* MoO2(CH3C(O)CHC(CH2)O)(acac) adsorbed on Mo(111), acac: acetylacetonate: rev-vdW-DF2 shortest bond from adsorbate H to surface Mo 2.10 Å